TaW3Se8 (P-6m2, no. 187), ε_biax = +0.8% in the (0001) plane; DFT (LDA); density of states within about 0.4 eV of the Fermi level 0.208 states/eV per atom
Ti4SnC2Se (P-6m2), at 20 GPa; DFT-PBEsol; volume 12.5 Å³/atom
TlRuCrO6 (P-31c, no. 163); DFT-PBEsol (remark: doubtful: the cell isn't fully relaxed); density of states within about 0.4 eV of the Fermi level 0.674 states/eV per atom; spin polarisation near the Fermi level 10.95 %; largest spin moment on one atom 1.349 μB; energy relative to the P312 order 4.925 meV/atom
CuZrP2 (P4/nmm, no. 129), pressurized to 6 GPa; mBEEF; density of states within about 0.2 eV of the Fermi level 0.299 states/eV per atom
SnS2 (tin disulfide), 2D sheet; rev-vdW-DF2; lowest optical phonon at the zone centre (negative if imaginary) 190.6 cm⁻¹
ordered Mo0.5W0.5N (P-6m2, no. 187); DFT-PBEsol; density of states within about 0.4 eV of the Fermi level 0.542 states/eV per atom
KNp2S6 (Immm, no. 71); SevenNet-l3i5 (machine-learned potential) (remark: without LO-TO splitting); highest zone-center phonon 377 cm-1
KLaCl4 (P4/mmm); DFT-r2SCAN; calculated smallest direct gap 3.957 eV
K3Li2Nb5O15 (P4/mbm), +1.5% biaxial strain in the (110) plane; DFT-PBEsol; volume 13.0 Å³/atom
FeCo3Pt (P21/m, no. 11); MACE-MPA-0 (machine-learned potential); volume 12.3 Å³/atom
ordered InGaS0.5Te2.5 (Cm, no. 8), ε_biax = +1.5% in the (100) plane; DFT-PBEsol; density of states within about 0.2 eV of the Fermi level 0.067 states/eV per atom; energy relative to the unstrained cell 2.452 meV/atom; mean in-plane stress, positive in tension 0.871 GPa
AgAlZr2O6 (Pmm2); SevenNet-l3i5+D3(BJ) (machine-learned potential); formation energy -2.51 eV/atom